Crystal	Symmetry	System	Theory	Distance from the Ca atom to its nearest neighbour, As (charge 0) [Å]	Displacement of the Ca atom from the lattice site (charge 0) [Å]
Al4Sb3As	P-43m	Ca(Al) center, alloy with ordered site occupancies	HSE06	2.76	0.55